formula, symmetry, system, theory, remark, result
monoclinic ZrO2, -, "La_Zr-Ti_Zr complex, defect charge 0, electron spin 1/2, point symmetry ~C1", r2SCAN on HSE06 geometries, "a lower, rearranged state exists", total lanthanum spin population 0.01 electrons; total oxygen spin population 1.03 electrons; total titanium spin population -0.01 electrons; total zirconium spin population -0.03 electrons
hexagonal La2O3, P-3m1, "N on O's site next to Zr on La's site, charge +3, spin 1/2, on the O site with 4 La at a mean 2.39 Å, about C1 symmetry", r2SCAN on HSE06 geometries, -, total lanthanum spin population 0.03 electrons; total nitrogen spin population 0.66 electrons; total oxygen spin population 0.31 electrons; total zirconium spin population 0.00 electrons